amorphous SiO2 film surface with an areal OH density of 4.1/nm², reaction O-H* + MoF6 → O-MoF5* + HF at a full inhibitor layer of trimethoxy(propyl)silane (bound by Si(nPr)(OMe)3 + H* → SiC5H13O2* + CH4O; 2.8 per nm²), less one molecule per cell,, slab cell with a surface area of 1.45 nm² by rev-vdW-DF2//r2SCAN+rVV10 (remark: not checked against measurements; one patch of a glass that a learned potential made; the slab has a lower form) => saddle-point energy relative to the isolated reactants 0.68 eV, activation barrier from the adsorbed state 1.13 eV, energy of the adsorbed products relative to the separated reactants 0.08 eV, E(separated products) − E(separated reactants) -0.06 eV
amorphous In-Zn oxide (In:Zn = 1:2), Zn atom (bonded to 4 O at 1.95 to 1.99 Å), defect-free, quenched sample 1 by r2SCAN with semicore states (remark: such values missed their lab check; a learned potential made the glass) => ⁶⁷Zn C_Q 6.8 MHz